| Compound | Case | Theory | Remark | Result |
|---|---|---|---|---|
| GaN(0001) with three OH and one H2O per four surface Ga atoms (one adsorbate on each) | band of the O-H stretch of hydrogen-bonded OH2 bonded to Ga (the 4th highest in wavenumber of 5 such; 2 modes per cell), A_cell = 1.0 nm² | r²SCAN+rVV10 | the slab has an unscreened polarization field | average length of the stretching bonds 1.018 Å; Cartesian spring constant between the bonded atoms along the internuclear axis 28.1 eV/Å²; H···O hydrogen bond distance 1.66 Å |
| α-cristobalite SiO2(101) with 4.9 single silanols per nm² | band of the antisymmetric C-H stretch of CH3 bonded to N (the lower in wavenumber of 2 such; 5 modes per cell) at the reacting site after the step O-H* + HfCp(NMe2)3 → O-Hf(C5H5)(NMe2)2* + HNMe2, 1.6 nm² cell | r²SCAN+rVV10 | the product may have lower forms | average length of the stretching bonds 1.100 Å; Cartesian spring constant between the bonded atoms along the internuclear axis 27.9 eV/Å² |
| otherwise H-covered Si(110) | band of the Si-Si stretch of SiH3 bonded to Si (mixed with the motion of the slab's own bonds; Si-Si stretch of SiH2 bonded to two Si; one mode per cell) at the reacting site after the step Si2H6(g) → Si2H5* + H* (at two bonded surface atoms (bare Si and bare Si)), 1.3 nm² cell | r²SCAN+rVV10 | the product may have lower forms | average length of the stretching bonds 2.341 Å; Cartesian spring constant between the bonded atoms along the internuclear axis 9.4 eV/Å² |
| hydroxylated (0001) surface of α-Al2O3 at a bridging OH coverage of 15.3 nm⁻² | band of the O-H stretch of hydrogen-bonded OH bonded to two Al (the 3rd highest in wavenumber of 3 such; one mode per cell) at the reacting site after the step O-H* + SiMe3Cl → O-SiMe3* + HCl, A_cell = 1.4 nm² | r²SCAN+rVV10 | the product may have lower forms | average length of the stretching bonds 0.963 Å; Cartesian spring constant between the bonded atoms along the internuclear axis 47.2 eV/Å²; H···O hydrogen bond distance 2.02 Å |